First-principles data

[HSE06 on r2SCAN+rVV10 geometries] AbA BaB AcA CaC stacking configuration of 4-layer WSe₂, site order: bottom to top, uppercase = anion (remark: not checked against measurements): mean electrostatic potential at layer 2's atoms minus layer 1's (from the bottom) = 7.2 mV, mean electrostatic potential at layer 3's atoms minus layer 2's (from the bottom) = -45.4 mV, mean electrostatic potential at layer 4's atoms minus layer 3's (from the bottom) = -8.2 mV
[r2SCAN+rVV10] 4-layer stack of BN in Ab Ba Ac Ca stacking, site order: bottom to top, uppercase = anion (remark: not checked against measurements): mean electrostatic potential at layer 2's atoms minus layer 1's (from the bottom) = 26.5 mV, electron transfer upward from layer 1 to layer 2 = -0.15 ×10¹² cm⁻², mean electrostatic potential at layer 3's atoms minus layer 2's (from the bottom) = 119.7 mV, electron transfer upward from layer 2 to layer 3 = -3.22 ×10¹² cm⁻², mean electrostatic potential at layer 4's atoms minus layer 3's (from the bottom) = -22.0 mV, electron transfer upward from layer 3 to layer 4 = 0.17 ×10¹² cm⁻²
[optB86b-vdW] nanosheet of WS₂ with 5 layers arranged as AbA BcB AbA BaB AcA, site order: bottom to top, uppercase = anion (remark: not checked against measurements): mean electrostatic potential at layer 2's atoms minus layer 1's (from the bottom) = -48.8 mV, mean electrostatic potential at layer 3's atoms minus layer 2's (from the bottom) = 56.3 mV, mean electrostatic potential at layer 4's atoms minus layer 3's (from the bottom) = -0.1 mV, mean electrostatic potential at layer 5's atoms minus layer 4's (from the bottom) = -63.7 mV
[rev-vdW-DF2] a 4-layer stack of MoS2 in AbA BcB CaC AcA stacking, sites lettered from the bottom, anions in capitals (remark: not checked against measurements): mean electrostatic potential at layer 2's atoms minus layer 1's (from the bottom) = -52.9 mV, mean electrostatic potential at layer 3's atoms minus layer 2's (from the bottom) = -63.3 mV, mean electrostatic potential at layer 4's atoms minus layer 3's (from the bottom) = -10.2 mV
[rev-vdW-DF2 with spin-orbit coupling] a 5-layer stack of InSe in AbbA BccB AbbA BccB AbbA stacking, sites lettered from the bottom, anions in capitals (remark: not checked against measurements): mean electrostatic potential at layer 2's atoms minus layer 1's (from the bottom) = 11.0 mV, mean electrostatic potential at layer 3's atoms minus layer 2's (from the bottom) = 14.7 mV, mean electrostatic potential at layer 4's atoms minus layer 3's (from the bottom) = -14.7 mV, mean electrostatic potential at layer 5's atoms minus layer 4's (from the bottom) = -11.0 mV
[rev-vdW-DF2 with spin-orbit coupling] a 4-layer stack of MoSe2 in AbA CaC AcA CaC stacking, sites lettered from the bottom, anions in capitals (remark: not checked against measurements): mean electrostatic potential at layer 2's atoms minus layer 1's (from the bottom) = 61.5 mV, mean electrostatic potential at layer 3's atoms minus layer 2's (from the bottom) = 0.6 mV, mean electrostatic potential at layer 4's atoms minus layer 3's (from the bottom) = -9.5 mV
[DFT (LDA)] 3-layer stack of H-MoTe2 in AbA BcB CbC stacking, site order: bottom to top, uppercase = anion (remark: not checked against measurements): mean electrostatic potential at layer 2's atoms minus layer 1's (from the bottom) = -51.1 mV, mean electrostatic potential at layer 3's atoms minus layer 2's (from the bottom) = -15.9 mV